Simulation summary

| compound | space group | case | method | remark | ΔE_sub [eV] |
|---|---|---|---|---|---|
| Ac2O2BrCl | P4mm, No. 99 | iodine substitutional on chlorine, 1 in every 4 substituted | DFT (r2SCAN) | - | 1.40 |
| NbSi2 | P3112 | Zr substituting for Nb, 1 in 9 | DFT-PBEsol | - | 0.07 |
| tungsten molybdenum telluride WMoTe4 | P-3m1, No. 164 | antimony substitutional on tellurium (site 3 of 4), 1 in every 24 substituted | DFT (r2SCAN) | doubtful: it includes the strain energy of another functional's geometry | 1.23 |
| As3SbSe3Te3 | P1 | Hf substituting for As (next to 3 Se and 3 Te), 1 in 9 | DFT (r2SCAN) | doubtful: it includes the strain energy of another functional's geometry | -2.99 |
| TaMoS2Se2 | P-6m2, No. 187 | indium substitutional on molybdenum, 1 in every 4 substituted | DFT (LDA) | doubtful: it includes the strain energy of another functional's geometry | 4.46 |
| WSiC2 | P3m1 | B substituting for C (next to 4 Si), 1 in 16 | DFT (r2SCAN) | - | 1.21 |
| Ga2Al2SbAs3 | C2, No. 5 | cadmium substitutional on aluminum (next to 4 As), 1 in every 12 substituted | DFT (LDA) | doubtful: it includes the strain energy of another functional's geometry | 1.00 |
| NbWCN | P3m1, No. 156 | hafnium substitutional on tungsten, 1 in every 9 substituted | DFT-PBEsol | doubtful: it includes the strain energy of another functional's geometry | -2.29 |